| Formula | Space group | Theory | Calculated band-gap energy [eV] |
|---|---|---|---|
| Hg3Mg3Se4Te2 | P3m1 | SG4 | 0.00 |